PBEsol ΔSCF on HSE06 geometries predicts that an O atom (bonded to 3 Si at 1.76 to 1.79 Å; 4.5 Å from the defect's centre; 5.4 Å into the amorphous SiO2 from the interface at the Si face (0001) of 4H-SiC) at an O vacancy (charge +2; 2.3 Å into the amorphous SiO2 from the interface at the C face (000-1) of 4H-SiC) in a stack of nitrided SiO2 on the 4H-SiC{0001} faces (remark: atoms' shifts narrowly missed their lab check; one small model of the interface) has a final-state (screening) part of the O 1s shift (relative to the same atom without the defect) of -0.41 eV.